crystal, space group, system, functional, remark, effective mass of electrons [mₑ], measured
As4Ca3SrZn2, #38, -, PBE+D3(BJ), doubtful: the gap is so narrow that the bands may be inverted, 0.61, -
InFe3O6, R3, -, DFT-PBE, doubtful, 3.39, -
LiCaAlF6, P-31c, "+2% biaxial strain in the (0001) plane, other dimensions held", DFT-PBE, -, 0.58, -
β-N4Si3, #176, "(11-20) biaxial strain, ε = +0.75%", PBE+D3(BJ), -, 0.50, "N4Si3 (amorphous): electron mass 0.5 m_e (film, approximate value)"
AlSb, -, uniaxially strained by +1% along [111], DFT-PBEsol, "doubtful: the k-points may have missed a band edge, or a crossing of bands", 0.34, unstrained AlSb (F-43m): electron mass 0.3 m_e (mean value)
NaTlCl3, Fm-3m, -, DFT-r2SCAN, -, 0.28, -
GaInO3 II, -, "-4.5% biaxial strain parallel to (11-20), zero out-of-plane strain", DFT (LDA), -, 0.25, -
Ba2NiB6O12, R-3, -, DFT-PBEsol, doubtful, 5.06, -